{"compound": "an O vacancy with added N near the interface of amorphous Al2O3 on amorphous SiO2", "system": "0.6 Å into the amorphous Al2O3 from interface 1", "method": "HISS", "remark": "one site in one model; one charge is only metastable; the glass itself may hold the carrier; an unsure charge correction; the same calculation in HSE06 missed its lab check", "transition level above valence band of amorphous Al2O3 (+3/+2) [eV]": -0.21}